With hybrid DFT (HSE06), we obtain for Li5Mg2Bi3 (Imm2) a volume per atom of 22.9 Å³ per atom. With DFT (r2SCAN), we obtain for Si3As2P (Amm2) a heat of formation of -0.12 eV/atom. Calculations on CsTl2LaF6 (P-3m1) with the Bethe-Salpeter equation (on r2SCAN's bands) yield a BSE-calculated electron–hole binding energy of the lowest-lying spin-singlet exciton of 1.119 eV, an energy of the first bright exciton relative to the lowest singlet exciton of 0.000 meV, a total oscillator strength of the first bright excitonic transition of 5.80 per nm³ and an oscillator strength of the first bright exciton along its strongest polarization direction of 8.7 per nm³. Calculations on CuFeVS4 (P-42c) with DFT (r2SCAN) yield a density ρ of 3.16 g/cm3 and a cohesive energy Ec of 4.28 eV/atom. With DFT (r2SCAN), we obtain for Ca2MnPdSi (Cmcm) a volume per atom of 21.8 Å³ per atom. Calculations on RbAlMoI7 (P21) with r2SCAN+rVV10 yield a maximum local magnetic moment of 2.15 μB, a Js of 0.00 T and a min(E_non-FM) − EFM of -219 meV per magnetic atom. Calculations on Ca4AlAsS4 (P3m1) with hybrid DFT (HSE06) yield a calculated Eg^dir of 3.25 eV. Calculations on Sr3Y2Si3O12 (Ia-3d) with DFT (r2SCAN) yield a calculated electronic band gap of 4.02 eV. With DFT (r2SCAN), we obtain for Mg2V3N5 (P-1) a heat of formation of -1.15 eV/atom. With DFT (r2SCAN), we obtain for BaLaNiO4 (P4/mmm) a heat of formation of -2.55 eV/atom. Calculations on NaLiSnS3 (Cc) with hybrid DFT (HSE06) yield a calculated Eg^dir of 3.15 eV. Calculations on SrAgSb (P63/mmc) with a fit to the RPA's screening (on r2SCAN's bands) yield a range-separation parameter μ of 1.21 Å⁻¹. With hybrid DFT (HSE06), we obtain for Cs3AgO2 (C2/c) a calculated electronic band gap of 2.60 eV. With optB86b-vdW, we obtain for KAuSe2 (P4/mbm) a total magnetic moment per atom of 0.00 Bohr magnetons per atom. With DFT (r2SCAN), we obtain for Hf3NiSi3 (C2/m) a volume per atom of 15.9 Å³ per atom. With DFT (r2SCAN), we obtain for CsLaMn4N4 (P4/mmm) a total magnetic moment per atom of 0.00 Bohr magnetons per atom. With hybrid DFT (HSE06), we obtain for half-Heusler LuPtSb (F-43m) a heat of formation of -1.37 eV/atom. Calculations on KLuTe2 (R-3m) with hybrid DFT (HSE06) yield a calculated Eg^dir of 3.16 eV, a density ρ of 5.61 g/cm3 and an energy relative to competing phases of -142 meV per atom. With DFT (r2SCAN), we obtain for cubic perovskite potassium nickel trifluoride a density ρ of 3.99 g/cm3, an energy relative to competing phases of -32 meV per atom and a cohesive energy Ec of 4.27 eV/atom. As measured, KNiF3 (Pm-3m) has a density of 3.99 g/cm³ (perovskite). Calculations on ErFeSi (P4/nmm) with DFT-PBE yield a density ρ of 8.05 g/cm3, an energy relative to competing phases of -34 meV per atom and a density of states at the Fermi level of 0.87 per eV per atom. With PBE force theorem, mean field, we obtain for AgBiCr2O6 (R3) (transition: Curie) a mean-field Curie temperature from the magnetic force theorem of 291 K. With DFT (r2SCAN), we obtain for KCa2Fe4As4F2 (I4/mmm) a heat of formation of -1.37 eV/atom. With DFT (r2SCAN), we obtain for Li2SnCl6 (P-31c) a heat of formation of -1.55 eV/atom. With r2SCAN+rVV10, we obtain for HfCS (P-3m1) a total magnetic moment per atom of 0.00 Bohr magnetons per atom.